Calculated properties

With DFT (r2SCAN), we obtain for Al1 La5 Ni2 (I4/mcm) an electrons per atom (filled shells, La 5d) of 2.3, a band centre from the Fermi level (filled shells, La 5d) of -1.51 eV, an electrons per atom (filled shells, La 4f) of 0.2, a band centre from the Fermi level (filled shells, La 4f) of -1.17 eV, an electrons per atom (filled shells, Ni 3d) of 8.8 and a band centre from the Fermi level (filled shells, Ni 3d) of -1.91 eV.

With r2SCAN+U, we obtain for hexagonal potassium hexafluoromanganate(IV) an electrons per atom (filled shells, K 3p) of 6.0, a band centre from the valence band top (filled shells, K 3p) of -9.29 eV, an electrons per atom (filled shells, Mn 3d) of 4.6, a band centre from the valence band top (filled shells, Mn 3d) of -3.08 eV, an electrons per atom (filled shells, F 2p) of 5.6 and a band centre from the valence band top (filled shells, F 2p) of -1.59 eV.

With DFT (r2SCAN), we obtain for C3 Cr2 Sc2 (C2/m) an electrons per atom (filled shells, Sc 3d) of 1.8, an electrons per atom (filled shells, Cr 3d) of 5.0, a band centre from the Fermi level (filled shells, Cr 3d) of -2.84 eV, an electrons per atom (filled shells, C 2p) of 3.3 and a band centre from the Fermi level (filled shells, C 2p) of -3.74 eV.

With DFT (r2SCAN), we obtain for Al1 La1 Si1 (P-6m2) an electrons per atom (filled shells, Si 3p) of 3.0 and a band centre from the Fermi level (filled shells, Si 3p) of -3.27 eV.

Calculations on LaTc3O12 (R3c) with DFT (r2SCAN) yield an electrons per atom (filled shells, O 2p) of 4.6 and a band centre from the valence band top (filled shells, O 2p) of -1.54 eV.

Calculations on Hf2 N4 Nb1 Sc1 (P2/m) with DFT (r2SCAN) yield an electrons per atom (filled shells, Sc 3d) of 1.6, a band centre from the Fermi level (filled shells, Sc 3d) of -4.30 eV, an electrons per atom (filled shells, Hf 5d) of 2.3, a band centre from the Fermi level (filled shells, Hf 5d) of -5.07 eV, an electrons per atom (filled shells, Nb 4d) of 3.6 and a band centre from the Fermi level (filled shells, Nb 4d) of -3.68 eV.

Calculations on K2 O6 Te1 Ti1 (R3) with DFT (r2SCAN) yield an electrons per atom (filled shells, K 3p) of 6.0, a band centre from the valence band top (filled shells, K 3p) of -11.05 eV, an electrons per atom (filled shells, Ti 3d) of 1.9, a band centre from the valence band top (filled shells, Ti 3d) of -2.36 eV, an electrons per atom (filled shells, Te 5s) of 0.7 and a band centre from the valence band top (filled shells, Te 5s) of -8.43 eV.

With r2SCAN+U, we obtain for Co1 F6 Sc1 Tl1 (C2/m) an electrons per atom (filled shells, Tl 6s) of 1.9, a band centre from the valence band top (filled shells, Tl 6s) of -3.69 eV, an electrons per atom (filled shells, Tl 6p) of 0.3, a band centre from the valence band top (filled shells, Tl 6p) of -4.07 eV, an electrons per atom (filled shells, Co 3d) of 7.1 and a band centre from the valence band top (filled shells, Co 3d) of -2.12 eV.